triclinic YPSe4 (space group P-1) by rVV10 (remark: without LO-TO splitting) -> highest zone-center phonon frequency 430 cm-1
cubic RhNiIn2 (space group Fm-3m) by PET-OMat-S (machine-learned potential) -> volume 16.4 Å³/atom
rhombohedral NaIF6 (space group R-3) by HSE (remark: doubtful: it relaxed to a cell whose proportions differ from the given one's by over 8%) -> formation energy -1.88 eV/atom
Mg3ZnSe4 (space group R-3m) by mBEEF -> volume 20.0 Å³/atom